Simulation summary

a collision-limit estimate on ωB97M(2)//PBE0-D3(BJ) gives the gas-phase reaction AsHMe2 → AsMe2 + H (remark: not checked against measurements) a log10 of the upper limit to the high-pressure-limit rate constant (s⁻¹) at 200 °C of -17.1, a log10 of the upper limit to the high-pressure-limit rate constant (s⁻¹) at 300 °C of -11.2 and a log10 of the upper limit to the high-pressure-limit rate constant (s⁻¹) at 400 °C of -7.1.
PBE0-D3(BJ)//ωB97X-D3(BJ) gives the electron-induced heterolytic cleavage InH2I → InHI⁺ + H⁻ in the gas phase (remark: not checked against measurements) a thermodynamic threshold energy at 0 K of 9.24 eV.
rev-vdW-DF2//r2SCAN+rVV10 predicts that the reaction SiH4(g) + H* → SiH3* + H2(g) (exchange with a surface group; the molecule's H atom bonds to the surface group's H atom, and the rest of the molecule stays on the surface) at a surface N atom on AlN(000-1) surface with hydrogen adatoms (0.75 ML H coverage, 1.00 nm² surface cell) (remark: not checked against measurements) has a ΔE‡ (from the adsorbed state) of 0.75 eV, a ΔETS with reactants at infinite separation as reference of 0.42 eV, a backward barrier from the adsorbed products of 0.80 eV and an overall reaction barrier, maximum energy rise from any state to a subsequent state, including product desorption of 0.75 eV.
r2SCAN meta-GGA gives a Ga atom (bonded to 4 O; 2.62 Å from the defect) at interstitial H (charge +1; as a hydroxyl; nearest metals Zn at 2.4 Å, Zn at 2.5 Å, In at 2.5 Å, Zn at 2.5 Å and Ga at 2.6 Å) in amorphous In-Ga-Zn-O (In:Ga:Zn = 5:1:6) (remark: not checked against measurements; a learned potential made the glass; without the cell's charged background, about 0.2 eV higher per unit of positive charge; with the core hole its sign may differ) an initial-state Ga 1s core-level shift (CLS) from the mean Ga binding energy in the defect-free film of 0.00 eV and an initial-state Ga 1s core-level shift (CLS) from the same atom's binding energy in the pristine structure of 0.15 eV.
HSE06 on r2SCAN+rVV10 geometries predicts that a 5-layer stack of WS2 in AbA BcB CbC AcA CbC stacking (sites lettered from the bottom, anions in capitals) (remark: not checked against measurements) has a VBM at Γ relative to the vacuum level above of -5.541 eV, a projected weight of the highest-energy valence band state on layer 1 from the bottom of 6 %, a projected weight of the highest-energy valence band state on layer 2 from the bottom of 28 %, a projected weight of the highest-energy valence band state on layer 3 from the bottom of 38 %, a projected weight of the highest-energy valence band state on layer 4 from the bottom of 23 % and a projected weight of the highest-energy valence band state on layer 5 from the bottom of 5 %.
LAK with a full core hole on r2SCAN geometries gives an O atom (of a hydroxyl; neighbours In at 2.11 Å (which has 5 O), In at 2.14 Å (6 O); H at 0.988 Å; 0.99 Å from the defect) at interstitial H (charge +1; as a hydroxyl; nearest metals In at 2.4 Å, In at 2.6 Å, In at 2.8 Å, In at 2.9 Å and In at 3.4 Å) in amorphous In-Ga-Zn oxide (In:Ga:Zn = 3:1:2) (1 eV broadening, energy scale calibrated to ZnO's measured peak) (remark: not checked against measurements; a learned potential made the glass) a maximum cross section σ_max of the sole O K-edge absorption peak of 1.12 Mb.
rev-vdW-DF2 gives SiH3CH3(a) → SiH2CH3(a) + H(a) on the (110) face of CsCl-prototype RuSi terminated by both Ru and Si (remark: not checked against measurements) a surface reaction energy ΔE, each adsorbate in its own cell of 0.02 eV.
r2SCAN-D4//PBE0-D3(BJ) predicts that the gas-phase reaction Ti(OiPr)4 + H2O → Ti(OH)(OiPr)3 + iPrOH (remark: not checked against measurements; the saddle lies below the separated products; the barrier from the reactants' complex may be much higher) has an apparent enthalpy barrier of the single step at 298 K, relative to infinitely separated reactants of 3.8 kJ/mol.
HSE06 (relaxed in HSE06) gives a single F-for-O substitution in an amorphous oxide with cation composition In:Ga:Zn = 1:3:2 (parent site O, CN = 3: Ga 1.85 Å, In 2.09 Å, In 2.09 Å, Fermi level: CBM, references: ½F2, ½O2) (remark: a learned potential made the glass; not checked against measurements; one site in one model) a defect formation energy E^f[X^q] for q = +1 of -0.39 eV and a defect formation energy E^f[X^q] for q = -1 of -0.03 eV.
PBEsol (partly with r2SCAN force constants) + T-matrix and Boltzmann transport gives Sn on Ge's site in zinc-blende GeSi (space group F-43m) (ordered model, neutral, 1e20 defects/cm³, 300 K, relaxation-time approximation) (remark: the same calculation in r2SCAN missed its lab check; the real, disordered material conducts heat much less well) a frequency below which phonons carry 50% of the heat of 1.6 THz and a cutoff phonon mean free path for 50% accumulation of κ_lat of 880 nm.
LAK on r2SCAN geometries gives an O atom (bonded to 1 In and 2 Ga; 3.25 Å from the defect) at interstitial H (charge +1; as a hydroxyl; nearest metals Ga at 2.5 Å, Ga at 2.7 Å, In at 2.7 Å, In at 2.7 Å and Ga at 2.8 Å) in amorphous indium gallium oxide with an atomic In:Ga ratio of 1:1 (remark: such values missed their lab check; a learned potential made the glass) a ¹⁷O NMR quadrupolar coupling parameter C_Q of 5.62 MHz.
DFT-LDA predicts that wurtzite GaN with Zn on 8.33% of the cation sites and Hf on 8.33% of the cation sites ((0001) film at -2% biaxial strain, one quasi-random Ga40Zn4Hf4N48 cell) (remark: not checked against measurements) has a vL along c at constant D of 7.52 km/s.
LAK on r2SCAN geometries gives an O atom (bonded to 2 In, 1 Ga and 1 Zn at 1.91 to 2.20 Å) in amorphous In-Ga-Zn oxide (In:Ga:Zn = 1:1:4) (defect-free, quenched sample 3) (remark: such values missed their lab check; a learned potential made the glass) a ¹⁷O NMR quadrupolar coupling parameter C_Q of 1.59 MHz.
r2SCAN meta-GGA gives Lu-substituted InGaZnO4 (R3m, 11.1% of the In sublattice, 1.4×10²¹ cm⁻³) (Ga and Zn on separate crystal planes, periodically arranged neutral dopants, cell fixed to the undoped r2SCAN one, spin-orbit interaction omitted) (remark: not checked against measurements) a M_rms·V_cell for dopant scattering of electrons (q = 0.73 Å⁻¹, states 1.51 eV from Ec) of 28 eV Å³.
r2SCAN on HSE06 geometries predicts that the vacancy–vacancy complex (V_{Si}–V_{N}) in orthorhombic Si2N2O (space group Cmc2_1) (charge 0, spin 1/2, about C1 symmetry, nucleus: O with 2 Si at 1.66 Å, 3.0 Å from the atom with the most spin) (remark: in a test radical the isotropic part was over 25% off the all-electron value) has a ¹⁷O Fermi contact term of -8.97 MHz and a uniaxial hyperfine constant b of the oxygen-17 nucleus (A∥ = a + 2b) of -2.14 MHz.
LAK on r2SCAN geometries gives an O atom (neighbours Ga at 1.84 Å (which has 4 O), Ga at 1.90 Å (5 O), Ga at 1.94 Å (3 O); 2.7 Å from the defect) at an O vacancy (charge +1; the missing O was bonded to 3 Ga; nearest metals Ga at 1.9 Å, Ga at 2.2 Å, Ga at 2.6 Å, Ga at 2.7 Å and Ga at 2.9 Å) in amorphous Ga2O3 (remark: not checked against measurements; a learned potential made the glass; this form is never the stable one in HSE06) an isotropic component of the ¹⁷O hyperfine tensor of -128 MHz, a ¹⁷O HFC tensor principal value of least magnitude of -118 MHz, an intermediate-magnitude ¹⁷O A-tensor principal component of -119 MHz and a principal value of A(¹⁷O) with the largest magnitude of -148 MHz.
HSE06 + Boltzmann transport with a constant mean free path predicts that anyuiite (Pb2Au) (at the r2SCAN equilibrium geometry) (remark: the same calculation in r2SCAN missed its lab check) has a low-field ordinary Hall constant at 295 K for a field applied along the a direction (positive if hole-like) of -1.68 ×10⁻¹⁰ m³/C, a low-field ordinary Hall coeff. (295 K, B ∥ c, n-type negative) of 1.91 ×10⁻¹⁰ m³/C and a 295 K ordinary Hall coeff. (low field, avg. over directions, − for electrons, + for holes) of -0.485 ×10⁻¹⁰ m³/C.
HSE06 hybrid DFT gives Ru_{i} migration in alpha-Al2O3 (path: the lowest for long-range travel within one plane, charge +1) (remark: a rival form or path lies close; the supercell may bias an open shell's anisotropy; not checked against measurements) a biaxial strain sensitivity of the activation energy for migration, (001) plane, tension positive of 7 meV/%, a (∂Em/∂ε)_min over orientations, uniaxial stress along [100], tension positive of -55 meV/% and an upper limit over orientations of the slope of hopping barrier versus tensile strain, uniaxial loading along [100] of 42 meV/%.
transition-state theory on rev-vdW-DF2//r2SCAN+rVV10 predicts that the reaction Ru(chd)(CO)3 → Ru(chd)(CO)2* + CO (Ru(chd)(CO)3 = tricarbonyl(1,3-cyclohexadiene)ruthenium) at a full inhibitor layer of acetic acid (bound by AcOH + OH* → C2H3O2* + H2O; 3.4 per nm²) on amorphous SiO2 with 4.1 OH per nm² (1.45 nm² cell, gas at 10 Pa) (remark: not checked against measurements; one patch of a glass that a learned potential made; the slab has a lower form; with estimated vibrations) has a base-10 logarithm of the per-site net rate in s⁻¹ at 150 °C, assuming no competing reactions of -13.8, a base-10 logarithm of the per-site net rate in s⁻¹ at 250 °C, assuming no competing reactions of -11.2 and a base-10 logarithm of the per-site net rate in s⁻¹ at 350 °C, assuming no competing reactions of -9.4.
ωB97M-V/SMD//B3LYP-D4 with no outer waters predicts that [Zn(NH3)(OH)(H2O)3]+ in water (trigonal bipyramidal, S = 0) has a Zn partial atomic charge (IAO) of 1.54 e, an intrinsic atomic orbital charge on the ammonia ligand of 0.12 e, an intrinsic atomic orbital (IAO) charge of the hydroxo ligand of -0.83 e, a mean IAO partial charge on the H₂O ligands of 0.05 e and an intrinsic atomic orbital (IAO) charge of the most positive hydrogen of 0.436 e.
rev-vdW-DF2 gives decomposition of adsorbed CCHCHCC to adsorbed CHCC and adsorbed CHC on Al/Co-terminated CoAl(110) (remark: not checked against measurements) a surface reaction energy ΔE, each adsorbate in its own cell of 1.02 eV.
transition-state theory on optB88-vdW//r2SCAN+rVV10 (no better than guessing on published processes) predicts that the initial uptake of tricarbonyl(trimethylenemethane)ruthenium after the inhibitor (dimethylamino)trimethylsilane (100 Pa; a layer with a one-molecule gap in each cell wherever it stays) on bare Ru(0001) versus amorphous HfO2 with 6.7 OH per nm² (precursor at 10 Pa) (remark: r2SCAN+rVV10 missed its lab check on sticking probabilities; first steps on ideal surfaces, not a film's selectivity; one patch of a glass that a learned potential made; this approach missed its lab check on selectivity; uptake on HfO2 is rough; uptake on Ru(0001) may be too high) has a log10 of the relative uptake rate on Ru(0001) versus HfO2 at 150 °C of 16.7 and a log10 of the relative uptake rate on Ru(0001) versus HfO2 at 250 °C of 14.4.
r2SCAN+rVV10 predicts that a Si atom (bonded to 3 H and N; Si-N 1.78 Å) of intact adsorbed trisilylamine on bare a-InGaZnO4 surface (areal coverage of 0.86 per square nanometer) (remark: one small patch, and a learned potential made the glass; at best metastable, as a reacted form is lower) has a r(Si-H) of 1.48 Å and a height h above the top non-H atom of the adsorbate-free slab of 1.1 Å.
PBEsol on r2SCAN+rVV10 geometries gives w-Al0.833Yb0.167N with a 180° domain wall on (10-10) (zigzag inversion domain boundary (IDB*), single random configuration of 216 sites) (remark: not checked against measurements) a domain wall energy density of 192 mJ/m² and an average domain wall migration barrier per unit area for a one-step advance of a flat wall of 445 mJ/m².